DFT-r2SCAN run on Y₂AlSi in Pmc2₁ finished: elastic stiffness constant C11 = 164 GPa, elastic stiffness constant C12 = 32.8 GPa, elastic stiffness constant C13 = 50.6 GPa, elastic stiffness constant C22 = 162 GPa, elastic stiffness constant C23 = 44.7 GPa, elastic stiffness constant C33 = 135 GPa
DFT-r2SCAN run on RhPd5Pt4 in C2/m finished: modulus of rigidity (G) = 71.2 GPa, modulus of elasticity = 192 GPa, Poisson's coefficient ν = 0.35, crystallographic density Dx = 15.7 g/cm^3, modulus of hydrostatic compression = 215 GPa, universal anisotropy = 0.85
DFT-r2SCAN run on La₂CuNpS₅ in Cmc2₁ finished: E_f = -2.0 eV atom⁻¹
DFT-r2SCAN run on MgTaN2 in I41/amd finished: energy width ΔE of the hyperbolic window = 1.25 eV, interband ε2 averaged over 800–2500 nm = 2.9
DFT-r2SCAN run on Rh₆Zn₅B in Immm finished: L* = 76, redness (a*) = -2, b* (CIELAB color) = 1, C* = 2
DFT-r2SCAN run on CaSeO4 in I41/amd finished: mh* (ab plane) = 3.2 m_0, hole effective mass along [001] = 7.9 m_0
DFT-HSE06 run on KNaIn₂Cl₈ in I4̄ finished: computed Eg = 4.8 eV
DFT-r2SCAN run on La3Cu4 in Cmcm finished: interband imaginary permittivity ε″ at 0.5 eV = 105, interband imaginary permittivity ε″ at 0.75 eV = 67, interband imaginary permittivity ε″ at 1 eV = 47, interband imaginary permittivity ε″ at 1.25 eV = 38, interband imaginary permittivity ε″ at 1.5 eV = 31, interband imaginary permittivity ε″ at 2 eV = 18